crystal	case	functional	remark	reaction energy (to the product, at the best site found) [eV]
bare Si(100), with buckled dimers (p(2×2))	etch step (*Si)2(*SiBr)SiBr → (*Si)2SiBr2 + *Si (Br moving from its neighbour; once the site has reacted with 1 Br2), 1.18 nm² cell	rev-vdW-DF2//r2SCAN+rVV10	not checked against measurements; other bonds change too	2.22